Calculated properties

r²SCAN+rVV10 predicts that RbTcCl6 (R-3m) has a σ_abs/V for a small spherical nanoparticle in water at λ = 400–700 nm of 12 μm²/μm³ and a σ_abs/V for a small spherical nanoparticle in water at λ = 700–1350 nm of 3.5 μm²/μm³.

r2SCAN gives LaPdZnSi2 (I-4m2) a σ_abs/V for a small spherical nanoparticle in water at λ = 400–700 nm of 13 μm²/μm³ and a σ_abs/V for a small spherical nanoparticle in water at λ = 700–1350 nm of 5.9 μm²/μm³.

r2SCAN predicts that MnRhAs2 (P-3m1) has a σ_abs/V for a small spherical nanoparticle in water at λ = 400–700 nm of 17 μm²/μm³ and a σ_abs/V for a small spherical nanoparticle in water at λ = 700–1350 nm of 6.2 μm²/μm³.

r2SCAN gives NbCuZn11 (C2/m) a σ_abs/V for a small spherical nanoparticle in water at λ = 400–700 nm of 8.8 μm²/μm³ and a σ_abs/V for a small spherical nanoparticle in water at λ = 700–1350 nm of 4.8 μm²/μm³.

r2SCAN predicts that SrPdPt2Ge2 (P-3m1) has a σ_abs/V for a small spherical nanoparticle in water at λ = 400–700 nm of 26 μm²/μm³ and a σ_abs/V for a small spherical nanoparticle in water at λ = 700–1350 nm of 3.1 μm²/μm³.

r2SCAN predicts that SrPd7Sb2P2 (C2/m) has a σ_abs/V for a small spherical nanoparticle in water at λ = 400–700 nm of 23 μm²/μm³ and a σ_abs/V for a small spherical nanoparticle in water at λ = 700–1350 nm of 6.7 μm²/μm³.

r²SCAN+rVV10 gives TaNbCTe2 (P3m1) a σ_abs/V for a small spherical nanoparticle in water at λ = 400–700 nm of 12 μm²/μm³ and a σ_abs/V for a small spherical nanoparticle in water at λ = 700–1350 nm of 4.2 μm²/μm³.

r2SCAN gives Ti5Mo4In (P4/mmm) a σ_abs/V for a small spherical nanoparticle in water at λ = 400–700 nm of 12 μm²/μm³ and a σ_abs/V for a small spherical nanoparticle in water at λ = 700–1350 nm of 4.9 μm²/μm³.

r2SCAN gives Zr2CuSb3 (P-4m2) a σ_abs/V for a small spherical nanoparticle in water at λ = 400–700 nm of 13 μm²/μm³ and a σ_abs/V for a small spherical nanoparticle in water at λ = 700–1350 nm of 5.6 μm²/μm³.

r2SCAN gives Mg2NiPt (Fm-3m) a σ_abs/V for a small spherical nanoparticle in water at λ = 400–700 nm of 20 μm²/μm³ and a σ_abs/V for a small spherical nanoparticle in water at λ = 700–1350 nm of 3.8 μm²/μm³.

r2SCAN predicts that Ni3CuC (Pm-3m) has a σ_abs/V for a small spherical nanoparticle in water at λ = 400–700 nm of 24 μm²/μm³ and a σ_abs/V for a small spherical nanoparticle in water at λ = 700–1350 nm of 5.8 μm²/μm³.

r2SCAN predicts that SrPt2GaSi (P4/nmm) has a σ_abs/V for a small spherical nanoparticle in water at λ = 400–700 nm of 30 μm²/μm³ and a σ_abs/V for a small spherical nanoparticle in water at λ = 700–1350 nm of 5.3 μm²/μm³.

r2SCAN gives NiGa2 (Fm-3m) a σ_abs/V for a small spherical nanoparticle in water at λ = 400–700 nm of 18 μm²/μm³ and a σ_abs/V for a small spherical nanoparticle in water at λ = 700–1350 nm of 2.7 μm²/μm³.

r2SCAN predicts that Hf3Mo2Ga3 (P6_3/mcm) has a σ_abs/V for a small spherical nanoparticle in water at λ = 400–700 nm of 13 μm²/μm³ and a σ_abs/V for a small spherical nanoparticle in water at λ = 700–1350 nm of 3.8 μm²/μm³.

r2SCAN gives Sr2ZnAl2 (Immm) a σ_abs/V for a small spherical nanoparticle in water at λ = 400–700 nm of 19 μm²/μm³ and a σ_abs/V for a small spherical nanoparticle in water at λ = 700–1350 nm of 4.1 μm²/μm³.

r2SCAN gives TaAgAl2 (P4/mmm) a σ_abs/V for a small spherical nanoparticle in water at λ = 400–700 nm of 13 μm²/μm³ and a σ_abs/V for a small spherical nanoparticle in water at λ = 700–1350 nm of 4.8 μm²/μm³.

r2SCAN predicts that Au8Zn2Ga (C2/m) has a σ_abs/V for a small spherical nanoparticle in water at λ = 400–700 nm of 20 μm²/μm³ and a σ_abs/V for a small spherical nanoparticle in water at λ = 700–1350 nm of 2.6 μm²/μm³.

r2SCAN predicts that Fe2VGa (Fm-3m) has a σ_abs/V for a small spherical nanoparticle in water at λ = 400–700 nm of 10 μm²/μm³ and a σ_abs/V for a small spherical nanoparticle in water at λ = 700–1350 nm of 4.1 μm²/μm³.

r2SCAN gives Ta2AuAl (Pmmm) a σ_abs/V for a small spherical nanoparticle in water at λ = 400–700 nm of 12 μm²/μm³ and a σ_abs/V for a small spherical nanoparticle in water at λ = 700–1350 nm of 5.3 μm²/μm³.

r2SCAN gives SrAg2Zn (Pnma) a σ_abs/V for a small spherical nanoparticle in water at λ = 400–700 nm of 25 μm²/μm³ and a σ_abs/V for a small spherical nanoparticle in water at λ = 700–1350 nm of 4.2 μm²/μm³.

r2SCAN gives PdZnInGa (Cm) a σ_abs/V for a small spherical nanoparticle in water at λ = 400–700 nm of 13 μm²/μm³ and a σ_abs/V for a small spherical nanoparticle in water at λ = 700–1350 nm of 3.9 μm²/μm³.

r2SCAN predicts that Mg2Ag2Al (C2/c) has a σ_abs/V for a small spherical nanoparticle in water at λ = 400–700 nm of 9.1 μm²/μm³ and a σ_abs/V for a small spherical nanoparticle in water at λ = 700–1350 nm of 4.6 μm²/μm³.

r2SCAN predicts that Sc10Ge3Sb3 (P-62m) has a σ_abs/V for a small spherical nanoparticle in water at λ = 400–700 nm of 15 μm²/μm³ and a σ_abs/V for a small spherical nanoparticle in water at λ = 700–1350 nm of 5.6 μm²/μm³.

r2SCAN predicts that MgRu5Si4 (P4/mmm) has a σ_abs/V for a small spherical nanoparticle in water at λ = 400–700 nm of 13 μm²/μm³ and a σ_abs/V for a small spherical nanoparticle in water at λ = 700–1350 nm of 10 μm²/μm³.